{"formula": "S2ScTa", "sg": "No. 187", "xc": "r²SCAN", "crystal density [g/cm^3]": 6.026, "average nearest-neighbor distance ⟨dNN⟩ [angstrom]": 2.502, "a-axis length [angstrom]": 3.345, "lattice constant c [angstrom]": 8.246, "Sc-site bond length averaged over the 2 nearest neighbours [angstrom]": 2.569}